Calculated properties

Na$_{2}$YCl$_{5}$ in Cmcm
functional: r2SCAN + SOC
valence-band spin splitting Δ$_{v}$: 0.00 meV
linear spin-splitting coefficient for holes: 0.00 eV Å
spin-splitting energy ΔE (CB): 0.00 meV
spin-splitting coefficient α for conduction electrons: 0.00 eV Å

RbBeCl$_{3}$ in C2/m
functional: r2SCAN + SOC
valence-band spin splitting Δ$_{v}$: 0.00 meV
linear spin-splitting coefficient for holes: 0.00 eV Å
spin-splitting energy ΔE (CB): 0.00 meV
spin-splitting coefficient α for conduction electrons: 0.00 eV Å

Al4SiC4 in P63mc
functional: r2SCAN + SOC
valence-band spin splitting Δ$_{v}$: 0.00 meV
spin-splitting energy ΔE (CB): 0.00 meV

SnP$_{3}$O$_{9}$ in P312
functional: r2SCAN + SOC
valence-band spin splitting Δ$_{v}$: 0.00 meV
spin-splitting energy ΔE (CB): 0.00 meV

Sc$_{2}$P$_{3}$N$_{7}$ in P$\bar{4}$2$_{1}$m
functional: r2SCAN + SOC
valence-band spin splitting Δ$_{v}$: 0.00 meV
spin-splitting energy ΔE (CB): 0.00 meV

Rb$_{2}$SiH$_{2}$F$_{4}$ in C2/m
functional: r2SCAN + SOC
valence-band spin splitting Δ$_{v}$: 0.00 meV
linear spin-splitting coefficient for holes: 0.00 eV Å
spin-splitting energy ΔE (CB): 0.00 meV
spin-splitting coefficient α for conduction electrons: 0.00 eV Å

C$_{7}$H$_{4}$ClFO in P2$_{1}$/c
functional: r2SCAN + SOC
valence-band spin splitting Δ$_{v}$: 0.00 meV
linear spin-splitting coefficient for holes: 0.00 eV Å
spin-splitting energy ΔE (CB): 0.00 meV
spin-splitting coefficient α for conduction electrons: 0.00 eV Å

KCuTiS$_{3}$ in P2$_{1}$/m
functional: r2SCAN + SOC
valence-band spin splitting Δ$_{v}$: 0.00 meV
linear spin-splitting coefficient for holes: 0.00 eV Å
spin-splitting energy ΔE (CB): 0.00 meV
spin-splitting coefficient α for conduction electrons: 0.00 eV Å